Calculated properties

Crystal	Space group	System	Functional	Remark	log10 of the vacancy concentration per host atom required to trap 50% of the S at 100 °C	log10 of the vacancy concentration per host atom required to trap 50% of the S at 400 °C	log10 of the vacancy concentration per host atom required to trap 50% of the S at 800 °C
orthorhombic TiSi	Pnma	V_Si–S complex	r2SCAN+rVV10 on rescaled r2SCAN geometries	not checked against measurements	-77.1	-43.0	-27.3